Computed values

Q: What does r2SCAN ΔSCF on r2SCAN+rVV10 geometries give for a surface In atom (bonded to 5 O, and to O of the adsorbate; 1.4 Å below the adsorbate-free surface's top heavy atom; one of 2 alike) beside the adsorbed product of the step O-H* + Ti(OiPr)4 → O-Ti(OiPr)3* + iPrOH on (111) facet of In2O3 in the bixbyite structure, hydroxylated to 3.4 bridging OH per nm² (adsorbate coverage of 0.56 per nm²) (remark: its lab check passed, but had no case like this; its calibration, in a metal, may not carry over; the product may have lower forms)?
A: The core-level In 3d5/2 binding energy (from the vacuum level of the adsorbate-free surface, calibrated to one measured line) is 448.42 eV.